When an O atom (bonded to 4 In; 3.87 Å from the defect) at interstitial H (charge +1; as a hydroxyl; nearest metals Zn at 2.4 Å, In at 2.6 Å, In at 2.7 Å, In at 3.0 Å and In at 3.1 Å) in amorphous InZnO_x (In/Zn = 5/1) is calculated with r²SCAN (remark: such values missed their lab check; a learned potential made the glass), the ¹⁷O quadrupole coupling constant (C_Q) is 2.94 MHz and the asymmetry parameter η of the electric field gradient tensor is 0.29.

When an O atom (bonded to 2 In and 1 Zn at 1.89 to 2.12 Å) in a-In–Ga–Zn–O with cation ratio In:Ga:Zn = 1:4:1 (defect-free, quenched sample 5) is calculated with LAK on r2SCAN geometries (remark: such values missed their lab check; a learned potential made the glass), the ¹⁷O quadrupole coupling constant (C_Q) is 4.46 MHz.

We ran HSE06 on r2SCAN geometries on an O atom (bonded to 3 In and 1 Zn; 2.87 Å from the defect) at interstitial H (charge +1; as a hydroxyl; nearest metals In at 2.6 Å, Ga at 2.6 Å, In at 2.7 Å, In at 3.1 Å and In at 3.2 Å) in amorphous In-Ga-Zn oxide (In:Ga:Zn = 2:1:3) (remark: such values missed their lab check; a learned potential made the glass; includes a lasting rearrangement of the glass) and found that its ¹⁷O quadrupole coupling constant (C_Q) is 2.43 MHz.

We ran r2SCAN with semicore states on an O atom (bonded to 3 Ga at 1.81 to 1.93 Å) in Ga2O3 in the amorphous phase (defect-free, quenched sample 8) (remark: such values missed their lab check; a learned potential made the glass) and found that its ¹⁷O quadrupole coupling constant (C_Q) is 5.18 MHz.

We ran r2SCAN with semicore states on an O atom (bonded to 3 In and 1 Ga at 1.93 to 2.43 Å) in a-In–Ga–Zn–O with cation ratio In:Ga:Zn = 3:2:1 (defect-free, quenched sample 7) (remark: such values missed their lab check; a learned potential made the glass) and found that its ¹⁷O quadrupole coupling constant (C_Q) is -2.41 MHz.

When an O atom (bonded to 2 In, 1 Ga and 1 Zn; 3.38 Å from the defect) at an O vacancy (charge +2; the missing O was bonded to 1 In, 1 Ga and 1 Zn; nearest metals Ga at 2.4 Å, In at 2.5 Å, Zn at 2.6 Å, Ga at 2.8 Å and Zn at 3.3 Å) in amorphous InGaZnO4 of low density (5.24 g/cm³) is calculated with HSE06 on r2SCAN geometries (remark: such values missed their lab check; a learned potential made the glass), the ¹⁷O quadrupole coupling constant (C_Q) is -2.25 MHz.

We ran LAK on r2SCAN geometries on an O atom (bonded to 2 Ga and 1 Zn; 2.79 Å from the defect) at an O vacancy holding one H (charge +1; as H on metal; the missing O was bonded to 2 Ga and 1 Zn; nearest metals Ga at 1.8 Å, Ga at 2.7 Å, Zn at 3.0 Å, Zn at 3.5 Å and Ga at 3.6 Å) in amorphous GaZnO_x (Ga/Zn = 1/1) (remark: such values missed their lab check; a learned potential made the glass) and found that its ¹⁷O quadrupole coupling constant (C_Q) is 4.78 MHz.

We ran r²SCAN on an O atom (bonded to 1 In and 2 Ga; 3.69 Å from the defect) at an O vacancy holding one H (charge +1; as H on metal; the missing O was bonded to 2 In and 1 Ga; nearest metals Ga at 1.9 Å, In at 2.3 Å, In at 2.6 Å, In at 3.2 Å and In at 3.4 Å) in amorphous InGaO_x (In/Ga = 2/1) (remark: such values missed their lab check; a learned potential made the glass) and found that its ¹⁷O quadrupole coupling constant (C_Q) is -3.76 MHz and its asymmetry parameter η of the electric field gradient tensor is 0.43.

When an O atom (of a hydroxyl; neighbours In at 2.17 Å (which has 6 O), In at 2.18 Å (6 O); H at 0.979 Å; 0.98 Å from the defect) at interstitial H (charge -1; as a hydroxyl; nearest metals Ga at 2.6 Å, Ga at 2.7 Å, In at 2.7 Å, In at 2.8 Å and In at 3.2 Å) in a-In–Ga–Zn–O with cation ratio In:Ga:Zn = 3:1:1 is calculated with r²SCAN (remark: such values missed their lab check; a learned potential made the glass; metals trap two of the electrons, and in HSE06 such forms are almost never as stable as charge +1), the ¹⁷O quadrupole coupling constant (C_Q) is -5.38 MHz and the asymmetry parameter η of the electric field gradient tensor is 0.29.

We ran LAK on r2SCAN geometries on an O atom (bonded to 3 Ga at 1.84 to 1.90 Å) in amorphous InGaO_x (In/Ga = 1/1) (defect-free, quenched sample 5) (remark: such values missed their lab check; a learned potential made the glass) and found that its ¹⁷O quadrupole coupling constant (C_Q) is 5.26 MHz.

When an O atom (bonded to 1 In and 3 Zn; 3.85 Å from the defect) at two interstitial H from a split H2 (charge 0; as one H on metal and a hydroxyl; the metals nearest to either H are In at 1.9 Å, Zn at 2.4 Å, Zn at 2.4 Å, Zn at 2.5 Å and Zn at 2.5 Å) in a-In–Ga–Zn–O with cation ratio In:Ga:Zn = 2:1:2 is calculated with LAK on r2SCAN geometries (remark: such values missed their lab check; a learned potential made the glass), the ¹⁷O quadrupole coupling constant (C_Q) is -3.37 MHz.

When an O atom (bonded to 1 In and 2 Zn; to 2 In and 2 Zn without the defect; 2.75 Å from the defect) at an O vacancy (charge +2; the missing O was bonded to 1 In, 1 Ga and 1 Zn; nearest metals Ga at 1.9 Å, Zn at 2.1 Å, In at 3.0 Å, In at 3.1 Å and In at 3.4 Å) in a-In–Ga–Zn–O with cation ratio In:Ga:Zn = 1:2:1 is calculated with HSE06 on r2SCAN geometries (remark: such values missed their lab check; a learned potential made the glass; the structure isn't a minimum in HSE06; includes a lasting rearrangement of the glass), the ¹⁷O quadrupole coupling constant (C_Q) is 5.26 MHz.

When an O atom (bonded to 4 In; 3.12 Å from the defect) at an O vacancy holding two H (charge 0; as two H on metals; the missing O was bonded to 4 In; nearest metals In at 2.1 Å, In at 2.2 Å, In at 2.4 Å, In at 2.9 Å and In at 3.9 Å) in In2O3 in the amorphous phase is calculated with HSE06 on r2SCAN geometries (remark: such values missed their lab check; a learned potential made the glass), the ¹⁷O quadrupole coupling constant (C_Q) is 3.88 MHz.

We ran LAK on r2SCAN geometries on an O atom (bonded to 2 In and 1 Ga at 1.91 to 2.05 Å) in a-In–Ga–Zn–O with cation ratio In:Ga:Zn = 2:3:1 (defect-free, quenched sample 4) (remark: such values missed their lab check; a learned potential made the glass) and found that its ¹⁷O quadrupole coupling constant (C_Q) is 5.08 MHz.

When an O atom (bonded to 2 In, 1 Ga and 1 Zn at 1.84 to 2.52 Å) in a-In–Ga–Zn–O with cation ratio In:Ga:Zn = 5:1:6 (defect-free, quenched sample 7) is calculated with LAK on r2SCAN geometries (remark: such values missed their lab check; a learned potential made the glass), the ¹⁷O quadrupole coupling constant (C_Q) is 3.03 MHz.

When an O atom (bonded to 4 In at 2.10 to 2.46 Å) in a-In–Ga–Zn–O with cation ratio In:Ga:Zn = 4:1:1 (defect-free, quenched sample 6) is calculated with r2SCAN with semicore states (remark: such values missed their lab check; a learned potential made the glass; the sign means little, as η is near 1), the ¹⁷O quadrupole coupling constant (C_Q) is 1.30 MHz.